formula & symmetry & theory & remark & energy of formation [eV/atom] & observed \\
\hline
defect chalcopyrite zinc indium selenide & - & GGA-PBEsol & doubtful: it includes the strain energy of another functional's geometry & -0.5 & - \\
Ga₃AsSbP & Cm & MACE-MPA-0+D3(BJ) (machine-learned potential) & - & -0.3 & - \\
Cs₂PdCl₆ (cesium hexachloropalladate(IV)) & Fm3̄m & LDA & - & -1.6 & - \\
TiAl (titanium aluminide) & P6̄m2 & MACE-MPA-0 (machine-learned potential) & - & -0.3 & TiAl (P4/mmm): formation enthalpy -17.4 kcal/mol (298 K) \\